DFT results

HSE06 run on Zn3Mn2O5 (space group Cmc21) finished: calculated band gap E_g = 1.78 eV
r²SCAN+rVV10 run on film of Im-3m tantalum (100) on Fm-3m niobium nitride (100) finished: work per unit area to separate the interface into two free surfaces = 2.90 J/m^2, minimum interfacial distance = 2.20 angstrom, interfacial contact potential = 0.659 eV
r²SCAN+rVV10 with HSE06 band edges run on Fm-3m calcium fluoride (111)/Pnma yttrium fluoride (101) heterojunction finished: barrier height for holes going from CaF2 to YF3 = 0.739 eV, barrier height for electrons going from YF3 to CaF2 = -0.0821 eV
r²SCAN+rVV10 with HSE06 band edges run on Fm-3m strontium fluoride (110)/P4mm barium titanate (110) heterojunction, fit 3 finished: barrier height for holes going from SrF2 to BaTiO3 = -3.47 eV, barrier height for electrons going from BaTiO3 to SrF2 = 2.32 eV
r²SCAN+rVV10 run on I4/mcm V5Si3(100) on Fm-3m MgO(100) (remark: this method failed a lab check: work of separation) finished: work per unit area to separate the interface into two free surfaces = 1.10 J/m^2
HSE06 with spin–orbit coupling run on InAs/In0.6875Al0.0625Ga0.25As on In0.75Al0.25As(001) finished: barrier height for electrons going from InAs to In0.6875Al0.0625Ga0.25As = 0.128 eV, barrier height for holes going from InAs to In0.6875Al0.0625Ga0.25As = 0.0849 eV, calculated energy gap of InAs = 0.316 eV, calculated energy gap of In0.6875Al0.0625Ga0.25As = 0.528 eV
r²SCAN+rVV10 run on film of F-43m gallium nitride (100) on Ia-3 scandium oxide (100) finished: work per unit area to separate the interface into two free surfaces = 3.41 J/m^2, minimum interfacial distance = 1.79 angstrom, interface dipole barrier = 0.923 eV
r²SCAN+rVV10 run on orthorhombic perovskite-type yttrium orthoaluminate (100) with a chromium (110) overlayer (remark: this method failed a lab check: a work of adhesion's change between two substrates) finished: reversible work per unit area to separate the interface into two free surfaces = 2.09 J/m^2, interfacial work of adhesion (bounded above by 2γ of the metal) = 2.09 J/m^2, contact angle = 110 deg
r²SCAN+rVV10 with HSE06 band edges run on Fm-3m calcium fluoride (111)/Fm-3m magnesium selenide (100) heterojunction finished: barrier height for holes going from CaF2 to MgSe = -5.44 eV, barrier height for electrons going from MgSe to CaF2 = 1.51 eV
r²SCAN+rVV10 run on film of P4/nmm barium hydride iodide (001) on Pn-3m SiC2N4 (100) finished: work per unit area to separate the interface into two free surfaces = 0.158 J/m^2, minimum interfacial distance = 2.84 angstrom, interface dipole barrier = 1.03 eV
r²SCAN+rVV10 with HSE06 band edges run on M′-fergusonite-type yttrium tantalate (010) with an iridium (111) overlayer finished: n-type SBH = 1.61 eV
r²SCAN+rVV10 with HSE06 band edges run on P-6m2 gallium selenide (0001)/R-3m Bi2GeTe4 (0001) heterojunction finished: barrier height for holes going from GaSe to Bi2GeTe4 = -0.315 eV, barrier height for electrons going from Bi2GeTe4 to GaSe = 1.12 eV
r²SCAN+rVV10 run on film of Fm-3m gold (100) on I4/mmm tin(IV) fluoride (001) finished: minimum interfacial distance = 3.10 angstrom, interface dipole barrier = -1.84 eV
r²SCAN+rVV10 run on film of P-3m1 hafnium ditelluride (0001) on R3c Ag3AsSe3 (11-20) finished: minimum interfacial distance = 2.82 angstrom, interface dipole barrier = -0.202 eV
r²SCAN with hybrid band edges run on a-Al0.8Si0.2O0.97N0.42/4H-SiC gate stack (remark: a learned potential made the glass; this method failed a lab check: barrier for electrons) finished: electron tunneling barrier = 1.25 eV
r²SCAN run on Sr3Si–a-HfO2 interface (remark: a learned potential made the glass; this method failed a lab check: effective work function on HfO₂) finished: effective work function of the metal on the dielectric = 3.22 eV